Computed values

When Re on Ta's site in B-Ta2O5 (C2/c) is calculated with r2SCAN with HSE06 band edges (remark: such peaks were too low in GaN), the photoluminescence peak energy for radiative recombination of a valence-band hole with the defect in charge state +1 is 1.55 eV. When Ta on C's site in 3C-SiC (F-43m) is calculated with r2SCAN with HSE06 band edges (remark: a charge may not be stable; such peaks were too low in GaN), the vertical emission energy for radiative electron capture by the +2 state is 0.87 eV.